First-principles data

## bare Rh(111), O atom (bonded to Ru, and to 3 Rh of the surface) of intact adsorbed RuO4, coverage 1.01 per nm²
r²SCAN+rVV10 results
remark: partly dissociated, with a bond stretched by over 18%; at best metastable, as a reacted form is lower
bond length O-Ru: 2.05 Å
shortest bond length O-Rh (to the surface): 2.06 Å
longest bond length O-Rh (to the surface): 2.35 Å
height above the adsorbate-free surface's top heavy atom: 1.5 Å

## hydroxylated monoclinic ZrO2(-111), with 4.5 bridging OH per nm², O atom (bonded to Ru, and to Zr of the surface; one of 2 alike) of intact adsorbed RuO4, coverage 0.75 per nm²
r²SCAN+rVV10 results
remark: a bond of the surface opens
bond length O-Ru: 1.79 Å
bond length O-Zr (to the surface): 2.18 Å
height above the adsorbate-free surface's top heavy atom: 0.8 Å

## bare RuAl(110) surface, O atom (in O3Ru; bonded to Ru, and to Al and Ru of the surface) of reacted RuO4 (split into O2Ru (on Al and Ru) and 2 × O (on Al and Ru)), coverage 1.00 per nm²
r²SCAN+rVV10 results
remark: other products may be lower
bond length O-Ru: 1.95 Å
bond length O-Al (to the surface): 1.83 Å
bond length O-Ru (to the surface): 2.09 Å
height above the adsorbate-free surface's top heavy atom: 1.5 Å

## (OH + H)/Si(100)-(2×1) (one pair per dimer, all OH on one side of the row), O atom (in O3Ru; bonded to Ru, and to 2 Si of the surface; one of 2 alike) of reacted RuO4 (split into O2Ru (on Si) and 2 × O (on Si)), coverage 0.85 per nm²
r²SCAN+rVV10 results
remark: other products may be lower
bond length O-Ru: 2.20 Å
shortest bond length O-Si (to the surface): 1.68 Å
longest bond length O-Si (to the surface): 1.71 Å
height above the adsorbate-free surface's top heavy atom: -2.8 Å